| compound | symmetry | case | functional | lattice parameter along the a axis [angstrom] | b [angstrom] | c-axis length [angstrom] | ⟨d⟩ from the doped site to its 7 NNs [angstrom] | volumetric strain based on volume per atom [%] |
|---|---|---|---|---|---|---|---|---|
| Ba₅CrN₅ | C2/m, no. 12 | Cs-on-Ba substitution (Cs_Ba) (site 2 of 4), substituted fraction x = 1/20 | r²SCAN | 10.66 | 11.84 | 9.437 | 3.125 | 1.288 |